{"formula": "monoclinic hafnium oxide", "case": "As_O, threefold-coordinated O site, charge state +5, As relaxed off-site into an interstitial–vacancy-like configuration, free-carrier scattering neglected, defect concentration 1×10²⁰ cm⁻³, directionally averaged", "xc": "HSE06 (partly with r²SCAN force constants) + T-matrix and Boltzmann transport", "remark": "the same calculation in r2SCAN missed its lab check on dopants that give free carriers; the defect's scattering is probably a little low; the host's anharmonic force constants fit less well than usual", "lattice thermal conductivity reduction at 300 K [%]": 35, "increase in thermal resistivity at 300 K [m K/kW]": 41}
{"formula": "α-cristobalite SiO2(101) surface with 4.9 single silanol groups per nm²", "case": "band of the rock of CH3 bonded to N (mixed with the antisymmetric N-C stretch of CH3 bonded to N; the lower in wavenumber of 2 such; 10 modes per cell) at the reacting site after the step Al-O-H* + Hf(NMe2)4 → Al-O-Hf(NMe2)3* + HNMe2 (earlier: AlMe3 monomer binds at O-H and loses Me as CH4, then H2O replaces the grafted group's Me with OH, releasing CH4 (twice)), 1.6 nm² surface cell", "xc": "r²SCAN+rVV10", "remark": "not checked against measurements; the product may have lower forms", "IIR per cell (E ⊥ surface) [km/mol]": 33}